Formula & System & Functional & Remark & E − E$_{bulk}$(rutile, P42/mnm) [meV per cation] & Energy of the bulk counterpart above bulk rutile (P42/mnm) [meV per cation] \\
\hline
a free-standing (101) film of 4 cation layers cut from anatase (I41/amd) TiO2 & bare & one-shot HSE06 on r2SCAN+rVV10 orbitals and geometries & not checked against measurements; these methods wrongly put other TiO2 phases below rutile & 83.2 & -90.5 \\